Computed values

Hf4AsN4Cl2 (R-3m) by r²SCAN+rVV10 => ρ 8.60 g cm⁻³, E$_{hull}$ (compound itself excluded from the hull) 27 meV per atom, atomization energy per atom 6.60 eV/atom, DOS at E$_{F}$ 0.11 per eV per atom
tellurium disulfide (R$\bar{3}$m, no. 166) by r²SCAN+D4 => ρ 4.23 g cm⁻³, E$_{hull}$ (compound itself excluded from the hull) 99 meV per atom
O$_{9}$Sn$_{5}$ (P2/m, no. 10) by DFT-r2SCAN => ρ 6.65 g cm⁻³, E$_{hull}$ (compound itself excluded from the hull) 22 meV per atom, atomization energy per atom 4.77 eV/atom
BaSnTe$_{4}$Tl$_{2}$ (P$\bar{4}$2$_{1}$c, no. 114) by r²SCAN+rVV10 => ρ 6.90 g cm⁻³, atomization energy per atom 3.32 eV/atom
rock-salt ScS (Fm-3m) by DFT-r2SCAN => ρ 3.61 g cm⁻³, E$_{hull}$ (compound itself excluded from the hull) 15 meV per atom, DOS at E$_{F}$ 0.51 per eV per atom [expt.: density 3.66 g/cm³ (NaCl type, 298 K)]
Be$_{4}$O$_{7}$Pb$_{2}$ (P6$_{3}$mc, no. 186) by DFT-PBEsol => ρ 7.39 g cm⁻³, E$_{hull}$ (compound itself excluded from the hull) 26 meV per atom
BaPtP2O7 (Pnna) by r²SCAN+rVV10 => ρ 5.31 g cm⁻³, E$_{hull}$ (compound itself excluded from the hull) 59 meV per atom, atomization energy per atom 5.53 eV/atom
Cu$_{2}$Na$_{2}$Se$_{4}$Ti (P4$_{2}$/mcm, no. 132) by r²SCAN+rVV10 => ρ 4.49 g cm⁻³, E$_{hull}$ (compound itself excluded from the hull) 25 meV per atom, atomization energy per atom 3.88 eV/atom